First-principles data

At the r2SCAN meta-GGA level, CaIn6Sn5 (#71) shows an average partial charge on calcium by Bader partitioning of 1.35 e, an average partial charge on indium by Bader partitioning of -0.05 e and an average partial charge on tin by Bader partitioning of -0.21 e.

According to r2SCAN meta-GGA, HfVSi (#139) has an average partial charge on hafnium by Bader partitioning of 1.36 e, an average partial charge on vanadium by Bader partitioning of 0.51 e and an average partial charge on silicon by Bader partitioning of -1.86 e.

At the r2SCAN meta-GGA level, LaMgPt (#11) shows an average partial charge on lanthanum by Bader partitioning of 1.38 e, an average partial charge on magnesium by Bader partitioning of 1.40 e and an average partial charge on platinum by Bader partitioning of -2.78 e.

At the r²SCAN+rVV10 level, AgCoTe4 (#12) shows an average partial charge on silver by Bader partitioning of 0.09 e, an average partial charge on cobalt by Bader partitioning of 0.17 e and an average partial charge on tellurium by Bader partitioning of -0.06 e.

At the r2SCAN meta-GGA level, Sr2CuIn3 (#69) shows an average partial charge on strontium by Bader partitioning of 1.35 e, an average partial charge on copper by Bader partitioning of -0.60 e and an average partial charge on indium by Bader partitioning of -0.70 e.

According to r2SCAN meta-GGA, HfNbMo (I4mm) has an average partial charge on hafnium by Bader partitioning of 0.90 e, an average partial charge on niobium by Bader partitioning of 0.06 e and an average partial charge on molybdenum by Bader partitioning of -0.95 e.

According to r2SCAN meta-GGA, AuSn (#139) has an average partial charge on gold by Bader partitioning of -0.61 e and an average partial charge on tin by Bader partitioning of 0.61 e.

At the r2SCAN meta-GGA level, Pr5C2Cl9 (#2) shows an average partial charge on praseodymium by Bader partitioning of 1.95 e, an average partial charge on carbon by Bader partitioning of -1.35 e and an average partial charge on chlorine by Bader partitioning of -0.78 e.

According to r2SCAN meta-GGA, HfNi4B4 (#137) has an average partial charge on hafnium by Bader partitioning of 1.94 e, an average partial charge on nickel by Bader partitioning of -0.11 e and an average partial charge on boron by Bader partitioning of -0.38 e.

At the r²SCAN+rVV10 level, Sr3SnTe4 (#123) shows an average partial charge on strontium by Bader partitioning of 1.47 e, an average partial charge on tin by Bader partitioning of 0.74 e and an average partial charge on tellurium by Bader partitioning of -1.29 e.

At the r²SCAN+rVV10 level, Na2PuCdSb2 (Pmc21) shows an average partial charge on sodium by Bader partitioning of 0.80 e, an average partial charge on plutonium by Bader partitioning of 1.19 e, an average partial charge on cadmium by Bader partitioning of 0.07 e and an average partial charge on antimony by Bader partitioning of -1.43 e.

According to r2SCAN meta-GGA, CaRuAl4 (#51) has an average partial charge on calcium by Bader partitioning of 1.33 e, an average partial charge on ruthenium by Bader partitioning of -4.80 e and an average partial charge on aluminum by Bader partitioning of 0.87 e.

According to r2SCAN meta-GGA, VZn8 (#139) has an average partial charge on vanadium by Bader partitioning of 0.81 e and an average partial charge on zinc by Bader partitioning of -0.10 e.

According to r2SCAN meta-GGA, YCu4Si2 (#65) has an average partial charge on yttrium by Bader partitioning of 1.71 e, an average partial charge on copper by Bader partitioning of -0.23 e and an average partial charge on silicon by Bader partitioning of -0.41 e.

At the r2SCAN meta-GGA level, HoIrSi (#62) shows an average partial charge on holmium by Bader partitioning of 1.61 e, an average partial charge on iridium by Bader partitioning of -1.74 e and an average partial charge on silicon by Bader partitioning of 0.13 e.

According to r2SCAN meta-GGA, LaMgZnGe2 (#119) has an average partial charge on lanthanum by Bader partitioning of 1.46 e, an average partial charge on magnesium by Bader partitioning of 1.55 e, an average partial charge on zinc by Bader partitioning of -0.16 e and an average partial charge on germanium by Bader partitioning of -1.43 e.